Computed values

Within the RPA on the spins' coupling (on r2SCAN+U's orbitals), Fe₂Cu₈O₇ (space group #5) is found to have an E_AFM − EFM (RPA) of -248 meV per magnetic atom.